First-principles data

According to r2SCAN, CeTcAsN (#129) has a μ_0M of 0.13 T and a P(E_F) of 20 %.
According to r²SCAN+rVV10, RbTlPuCl6 (P-31c) has a μ_0M of 0.15 T.
At the r²SCAN+U level, MnIn2PaO6 (R3) shows a μ_0M of 0.51 T and a P(E_F) of 91 %.
According to r2SCAN, Ba2ScRhO6 (Fm-3m) has a μ_0M of 0.17 T and a P(E_F) of -100 %.
At the r2SCAN level, Ni14PtAu (#38) shows a μ_0M of 0.68 T and a P(E_F) of -65 %.
At the r2SCAN level, SrPdNpO6 (P-31c) shows a μ_0M of 0.087 T.
At the r2SCAN level, La4Au3Zn (Pmm2) shows a μ_0M of 0.016 T and a P(E_F) of 14 %.
At the r2SCAN level, Y2FeRu3 (#166) shows a μ_0M of 0.23 T and a P(E_F) of -35 %.
According to r²SCAN+U, Ba2CeNbO6 (I4/m) has a μ_0M of 0.073 T.
According to r2SCAN, Ti3Mn (#63) has a μ_0M of 0.21 T and a P(E_F) of 68 %.
At the r2SCAN level, TiMn3P2 (#12) shows a μ_0M of 0.45 T and a P(E_F) of 31 %.
According to r²SCAN+U, CuMg2Nb2O8 (#15) has a μ_0M of 0.081 T.